α-cristobalite SiO2(101) with 4.9 single silanols per nm², band of the bend of OH bonded to Si (mixed with the Si-O stretch of OH bonded to Si; motion of the slab's own bonds; the lower in wavenumber of 2 such; 4 modes per cell) at the reacting site after the step O-H* + HfCp2Cl2 → O-Hf(C5H5)2Cl* + HCl, 1.6 nm² cell / rev-vdW-DF2 (remark: not checked against measurements; the product may have lower forms) / IR intensity per cell with the field normal to the surface: 57 km/mol
otherwise clean Si(111)-2×2 with adatoms, band of the Si-Cl stretch of Cl bonded to Si (mixed with the motion of the slab's own bonds; one mode per cell) at the reacting site before the step Cl* + H* → HCl(g) (at an adatom and the nearest rest atom (Si-Cl and Ge-H)), 1.5 nm² cell / rev-vdW-DF2 (remark: not checked against measurements) / IR intensity per cell with the field normal to the surface: 79 km/mol
(0001) face of beta-Si$_3$N$_4$ carrying 6.0 NH$_2$ sites and 6.0 NH sites per nm², band of the N-H stretch of hydrogen-bonded NH bonded to two Si (one mode per cell) at the reacting site after the step N-HfCl(NH2)2* + NH3 → N-Hf(NH2)3* + HCl (earlier: HfCl4 binds at N-H and loses Cl as HCl, then NH3 replaces the grafted group's Cl with NH2, releasing HCl (twice)), 1.5 nm² cell / r²SCAN+rVV10 (remark: not checked against measurements; the product may have lower forms) / IR intensity per cell with the field normal to the surface: 20 km/mol